Calculated properties

Calculations on N on O's site in amorphous InGaZnO4 of low density (4.75 g/cm³) (at an O site originally bonded to Ga at 1.84 Å, Ga at 2.02 Å, In at 2.25 Å, Zn at 2.35 Å) with HSE06 (remark: a learned potential made the glass; not checked against measurements, and a related check on crystals missed; one site in one model) yield a reaction energy for filling the oxygen vacancy with ½N2 (charge state 0 → -1, Fermi level at the CBM, negative if favorable) of -0.35 eV.